Simulation summary

- ordered In<sub>0.5</sub>Ga<sub>0.5</sub>F<sub>3</sub> in R-3: PET-OMAD-S (machine-learned potential) modulus of rigidity (Hill average) 28.38 GPa, Hill-averaged Young's modulus 61.37 GPa, maximum phonon frequency at Γ (simulation cell) 608.7 1/cm, excess enthalpy over a mechanical mixture of R-3c GaF<sub>3</sub> and R-3c InF<sub>3</sub> -4.957 meV/atom, ν<sub>H</sub> 0.081, speed of sound (longitudinal, polycrystalline) 3.667 km/s
- ZrSn<sub>2</sub> in Cmcm: MACE-MPA-0 (machine-learned potential) modulus of rigidity (Hill average) 56.72 GPa, Hill-averaged Young's modulus 141.9 GPa, ν<sub>H</sub> 0.251, speed of sound (longitudinal, polycrystalline) 4.655 km/s, v<sub>t</sub> (polycrystal) 2.683 km/s, elastic Debye temperature θ<sub>D</sub> 311.5 K